When the reaction Mo(C6H6)2* → Mo(cyclo[CCHCHCHCHCH])(C6H6)* + H* on Si-terminated Mo5Si3(110) is calculated with rev-vdW-DF2 (remark: this method puts whole depositions too far uphill), the reaction energy for separately adsorbed reactants and products is -1.98 eV. When the Si–N bond-breaking reaction between HF2⁻ and Si(NH2)2-NH in the Si3N4 model ring Si(NH2)2NH(SiH2NH)3 under aqueous conditions (3 additional explicit water molecules, 1 M etchant, associative mechanism) is calculated with PBE0-D3(BJ)/SMD//B3LYP-D4 (remark: this method missed its lab check), the reactant-complex free energy at 25 °C, referenced to the free reactants is 13.2 kJ/mol, the Gibbs free energy of the first transition state (Si-F bond formation) relative to the separated reactants at 25 °C is 42.8 kJ/mol, the G_rel of the 1st intermediate (adduct, T = 25 °C, referenced to separated reactants) is -16.3 kJ/mol, the TS2 free energy vs. free reactants (2 H transfers, 25 °C) is 39.1 kJ/mol, the ΔG(IM2) relative to isolated reactants (adduct, T = 25 °C) is 23.5 kJ/mol and the Gibbs energy ΔG of the Si–N bond-breaking transition state TS3 at 25 °C referenced to infinitely separated reactants is 31.4 kJ/mol. We ran r2SCAN with semicore states on a Ga atom (bonded to 4 O at 1.78 to 1.87 Å) (the higher in coupling of 2 such) in amorphous In-Ga-Zn oxide (In:Ga:Zn = 1:4:1) (defect-free, quenched sample 5) (remark: such values missed their lab check; a learned potential made the glass) and found that its C_Q (e²qQ/h) of ⁷¹Ga is -23.4 MHz. We ran DD-PBE0 on HSE06 geometries on the complex formed by a scandium atom occupying a magnesium lattice site and a hydrogen interstitial (Sc_Mg–H_i) in periclase (magnesium oxide) (charge +1, spin 1/2, about C3v symmetry, nucleus: Sc with 1 H at 1.93 Å and 6 O at 2.11 to 2.13 Å, part of the defect, 1.93 Å from the atom with the most spin) (remark: this charge is never the stable one) and found that its Voronoi spin population of the atom is 0.039 electrons. When the band of the antisymmetric stretch of H bonded to Mo and Si (mixed with the symmetric stretch of H bonded to Mo and Si; the higher in wavenumber of 2 such; one mode per cell) at the reacting site before the step SiH2Cl* → SiH2* + Cl* (earlier: SiH2Cl2 dissociates at its bond to Cl) on bare Mo(110) (1.1 nm² cell) is calculated with r2SCAN+rVV10 (remark: such values missed their lab check in r2SCAN+rVV10), the harmonic frequency is 1178 cm-1 and the harmonic wavenumber after deuteration (H → D) is 845 cm-1. We ran LAK on r2SCAN geometries on α-Ga2O3 (R-3c) with Sn on 6.25% of the Ga sites (2.6×10²¹ cm⁻³) (periodic array of neutral dopants, at the undoped r2SCAN lattice, no spin-orbit coupling) (remark: the same calculation in HSE06 missed its lab check) and found that its optical effective mass along the c axis (undoped host, rigid bands, same electron concentration) is 0.559 m0 and its optical effective mass perpendicular to the c axis (undoped host, rigid bands, same electron concentration) is 0.521 m0. When the reaction dmap* → CH3CHCH2N(CH3)CH3* + O* on Al-terminated Ni2Al3(10-11) (dmap: 1-dimethylamino-2-propoxide) is calculated with harmonic transition-state theory on r2SCAN+rVV10//rev-vdW-DF2 (remark: the same calculation in rev-vdW-DF2 missed its lab check on barriers), the base-10 logarithm of the forward reaction rate constant in s⁻¹ at 200 °C is 1.0, the base-10 logarithm of the forward reaction rate constant in s⁻¹ at 300 °C is 3.2, the base-10 logarithm of the forward reaction rate constant in s⁻¹ at 400 °C is 4.8 and the base-10 logarithm of the per-site reverse rate constant in s⁻¹ at 300 °C and unit coverages is -12.2. When hydrolysis of the Si–N bond in the silicon nitride cluster model Si(OH)3-NHSi(NH2)3 by water in aqueous solution (neat H₂O, associative path, 3 added explicit H₂O) is calculated with ωB97M-V/SMD//B3LYP-D4 (remark: this method missed its lab check), the Eel(product complex) − Eel(separated reactants) is -74.9 kJ/mol. When a surface Ru atom (bonded to O and 9 Ru, and to C of the adsorbate; 1.1 Å below the adsorbate-free surface's top heavy atom; one of 2 alike) beside intact adsorbed CF2 on 0.25 ML O(hcp)/Ru(0001)-(2×2) (θ = 0.99 nm⁻²) is calculated with r2SCAN on r2SCAN+rVV10 geometries (remark: at best metastable, as a reacted form is lower), the ground-state Bader charge of Ru is 0.32 e and the final-state partial charge on Ru from Bader analysis, including the charge of the core hole is -0.01 e. We ran r2SCAN meta-GGA on an O atom (bonded to 4 In; 2.78 Å from the defect) at an O vacancy (charge 0; the missing O was bonded to 3 In; nearest metals In at 1.8 Å, In at 2.0 Å, In at 2.6 Å, In at 3.5 Å and In at 3.8 Å) in glassy In2O3 (remark: not checked against measurements; a learned potential made the glass; the structure isn't a minimum in HSE06; with the core hole its sign may differ) and found that its ΔEB(O 1s, initial state) with respect to the pristine-film O average is -0.02 eV and its O 1s binding energy shift in the initial-state approximation, relative to the same atom without the defect is 0.22 eV. When an O atom (bonded to 2 Ga and 2 Zn; to 2 Ga and 1 Zn without the defect; 3.07 Å from the defect) at an O vacancy with one H 4.2 Å away (charge -1; as H on metal; the missing O was bonded to 1 In and 3 Zn; the metals nearest to the vacant site are Ga at 1.5 Å, In at 1.8 Å, Zn at 2.5 Å, Zn at 2.6 Å and Zn at 3.3 Å) in amorphous In-Ga-Zn oxide (In:Ga:Zn = 1:1:4) is calculated with HSE06 on r2SCAN geometries (remark: such values missed their lab check; a learned potential made the glass; metals trap two of the electrons, and in HSE06 such forms are almost never as stable as charge +1), the C_Q(¹⁷O) is -3.09 MHz. When an N atom (bonded to 2 C and Ti; one of 2 alike) of intact adsorbed Ti(NMe2)4 on clean (100) surface of germanium with p(2×2) ordering of buckled dimers (θ = 0.78 nm⁻²) is calculated with r2SCAN+rVV10, the N-C bond distance is 1.45 Å, the N-Ti bond distance is 1.93 Å and the height along the surface normal, measured from the adsorbate-free slab's topmost heavy atom is 3.6 Å. When Cl(ads) on tetragonal MoSi2(112) with Si termination and 5.6 I(ads) per nm² already present (simulation cell of 1.24 nm² in the surface plane) is calculated with r2SCAN+rVV10//rev-vdW-DF2 (remark: the same calculation in rev-vdW-DF2 missed its lab check on clean surfaces; the surface itself rearranges; the search may have missed a lower arrangement of the layer), the ΔE_ads (negative for stable adsorption) is -3.11 eV and the adsorption energy difference from the bare surface (positive if weaker) is 0.77 eV. When an yttrium atom occupying a zirconium lattice site (YZr) in zirconium silicate (I4_1/amd) (charge -1, atom: Si with 4 O at 1.61 to 1.63 Å, 3.0 Å from the defect) is calculated with HSE06 ΔSCF on r2SCAN geometries (remark: such values missed their lab check; the frozen core may make Si's shifts 10 to 20% too large), the Si 2p XPS chemical shift relative to the defect-free host is -0.44 eV. When the reactant complex of the gas-phase oxidative addition Rh(EtCp)(CO) + HF → RhH(EtCp)F(CO) (singlet state) is calculated with PBE0-D3(BJ)//ωB97X-D3(BJ) (remark: not checked against measurements), the H(298 K) − ΣH(free reactants, 298 K) is -28.1 kJ/mol. We ran DD-PBE0 on HSE06 geometries on the complex formed by a phosphorus atom occupying a nitrogen lattice site and a phosphorus atom occupying a nitrogen lattice site (PN–PN) in wurtzite gallium nitride (P6_3mc) (charge +1, spin 1/2, about Cs symmetry, nucleus: Ga with 3 N at 1.92 Å and 1 P at 2.29 Å, 2.29 Å from the atom with the most spin, mean of 2 alike) (remark: this charge is never the stable one; the isotropic part lacks core polarization) and found that its gallium-69 contact hyperfine constant is 44.3 MHz and its dipolar hyperfine coupling T(⁶⁹Ga) (A∥ = A_iso + 2T) is 23.1 MHz.